Calculated properties

Zn4Mg8Sr in #139 | r²SCAN | shear modulus G: 32 GPa | Young's modulus E: 77 GPa
Ca2NbO4 in Pbam | r2SCAN+rVV10 | shear modulus G: 62 GPa | Young's modulus E: 162 GPa